First-principles data

formula & system & functional & remark & result \\
\hline
(101)-oriented alpha-cristobalite SiO$_{2}$ with 4.9 Q3 Si-OH surface sites per nm² & band of the O-H stretch of weakly hydrogen-bonded OH bonded to Si (the lower in wavenumber of 2 such; 2 modes per cell) at the reacting site after the step O-SiMe3* + AlCl3 → O-AlCl2* + SiMe3Cl (earlier: SiMe3(NMe2) binds at O-H and loses NMe2 as HNMe2), 1.6 nm² supercell & DFT-PBEsol & such values missed their lab check in r2SCAN+rVV10; the product may have lower forms & harmonic band position averaged over modes with intensities as weights 3469 1/cm \\
pristine Mo(110) & band of the rock of CH3 bonded to Mo and Si (the 3rd highest in wavenumber of 3 such; one mode per cell) at the reacting site before the step Cl* + SiMe3* → SiMe3Cl (earlier: SiMe3Cl dissociates at its bond to Cl), 1.1 nm² supercell & rev-vdW-DF2 & such values missed their lab check in r2SCAN+rVV10 & ν̃_harm 696 1/cm \\